Calculated properties

Crystal; Symmetry; System; Theory; Result
RbLaS2; R-3m; temp. 600 K; r2SCAN+rVV10; "cubic anharmonic force as a percentage of the harmonic force at classical thermal displacements 29; 100 × τ_4ph⁻¹/τ_total⁻¹ for heat-carrying modes 16; wave-like tunneling share of κ_L in percent 7"
Ba5B4O10F2; C2/c; free carriers (electrons); HSE06+SOC; "(S²σ/τ)_max at T = 300 K 4.3 ×10¹⁰ W/(m K² s); (S²σ/τ)_max at T = 600 K 9.8 ×10¹⁰ W/(m K² s); (S²σ/τ)_max at T = 900 K 13 ×10¹⁰ W/(m K² s)"
La2YInO6; P21/c; electrons; r2SCAN+SOC; "thermopower S with 1e+18 carriers/cm³ at 300 K -427 μV K⁻¹; thermopower S with 1e+19 carriers/cm³ at 300 K -235 μV K⁻¹; thermopower S with 1e+20 carriers/cm³ at 300 K -81 μV K⁻¹; thermopower S with 1e+21 carriers/cm³ at 300 K -33 μV K⁻¹"
sodium orthosilicate (Na4SiO4); P-1; temp. 600 K; r²SCAN; "phonon thermal conductivity 1.8 W/mK; phonon thermal conductivity of the isotopically pure crystal 1.8 W/mK; lattice thermal conductivity at a grain size of 100 nm 1.7 W/mK; lattice thermal diffusivity (D_lat) 0.59 mm²/s; constant-volume heat capacity 3.03 MJ/(m³ K); heat-capacity-weighted anharmonic linewidth (% of frequency) 7.2"
AgGaTeSe; Cc; temp. 300 K; r2SCAN+rVV10; "median phonon mean free path for heat conduction 14 nm; median velocity of the phonons responsible for heat conduction 1.5 km/s; median relaxation time τ of the heat carriers 8.0 ps"
ZrPdSi; Pnma; -; HSE06+SOC; "intrinsic σ/τ at 300 K 23 ×10¹⁸ per Ω m s; intrinsic σ/τ at 600 K 28 ×10¹⁸ per Ω m s; intrinsic σ/τ at 900 K 34 ×10¹⁸ per Ω m s"
titanium digermanide (TiGe2); P6_222; -; r²SCAN; "vibrational free energy at 50 K 33 meV/atom; vibrational free energy at 100 K 31 meV/atom; vibrational free energy at 200 K 14 meV/atom; vibrational free energy at 298 K -12 meV/atom; vibrational free energy at 600 K -138 meV/atom; vibrational free energy at 1000 K -363 meV/atom"
Sr10Al4Si6O; Immm; -; r²SCAN; "pressure derivative of the highest mode frequency 8.3 cm-1/GPa; mode Grüneisen parameter γ of the highest optical phonon 0.93; smallest Gruneisen parameter of phonon modes at 50 cm-1 and above 0.26; K 44 GPa"